Task: estimate the DFT (r2SCAN) result for triclinic Mn1 Mo2 O8 Zn1 [P-1, #2] (2/2 superlattice).
Answer: average distance from Mn to its 6 nearest neighbors 2.124 Å